We ran PBEsol ΔSCF on r²SCAN+rVV10 geometries on a C atom (bonded to 3 H and Al) of intact adsorbed AlMeCl2 on amorphous SiO2 surface with OH at an areal density of 4.1 nm⁻² (coverage 0.69 per nm²) (remark: its lab check passed, but had no case like this; one small patch, and a learned potential made the glass; the surface is metastable, as it has a lower form) and found that its binding energy E_b of the carbon 1s level with respect to the vacuum level of the surface without adsorbates (calibrated to one measured line) is 289.13 eV.

We ran r²SCAN ΔSCF on r²SCAN+rVV10 geometries on a C atom (in C2H5; bonded to 2 H and C, and to Si of the surface) of reacted AlEt3 (split into C4H10Al (on Ge) and C2H5 (on Si)) on adsorbate-free (100) surface of Si0.5Ge0.5 with p(2×2)-ordered tilted dimers (coverage 0.82 per nm²) (remark: its lab check passed, but had no case like this; one random arrangement of the alloy; other products may be lower) and found that its binding energy E_b of the carbon 1s level with respect to the vacuum level of the surface without adsorbates (calibrated to one measured line) is 288.82 eV.

When a C atom (bonded to O and 2 C) of intact adsorbed hexafluoroacetylacetone (enol) on 0.25 ML O(hcp)/Ru(0001)-(2×2) (coverage 0.99 per nm²) is calculated with PBEsol ΔSCF on r²SCAN+rVV10 geometries (remark: its lab check passed, but had no case like this), the C 1s core-electron binding energy (CEBE) from E_F on a scale anchored to one measured line is 285.78 eV.

We ran r²SCAN ΔSCF on r²SCAN+rVV10 geometries on a C atom (in C8H10O2Ru; bonded to 2 H, C and Ru; one of 2 alike) of the adsorbed product of the step Ru(dmbd)(CO)3 → Ru(dmbd)(CO)2* + CO* (dmbd = 2,3-dimethylbutadiene) on clean W(110) (coverage 0.88 per nm²) (remark: its lab check passed, but had no case like this; the product may have lower forms) and found that its C 1s core-electron binding energy (CEBE) from E_F on a scale anchored to one measured line is 283.30 eV.